{"formula": "bare Cu(111) against SiOCH (modelled by methylated amorphous SiO2 with 2.8 Si-CH3 and 1.4 OH per nm²)", "case": "initial uptake of pentakis(dimethylamido)tantalum after the inhibitor acetic acid (100 Pa; a layer with a one-molecule gap in each cell wherever it stays, which leaves SiOCH with none), P_prec = 10 Pa", "xc": "transition-state theory on r²SCAN+rVV10 (no better than guessing on published processes)", "remark": "this method missed its lab check on sticking probabilities; first steps on ideal surfaces, not a film's selectivity; one patch of a glass that a learned potential made; the slab may have a lower form; this approach missed its lab check on selectivity; uptake on Cu(111) is rough", "log10 of the uptake rate on Cu(111) over that on SiOCH (150 °C)": -16.1, "log10 of the uptake rate on Cu(111) over that on SiOCH (250 °C)": -14.1, "log10 of the uptake rate on Cu(111) over that on SiOCH (350 °C)": -12.7}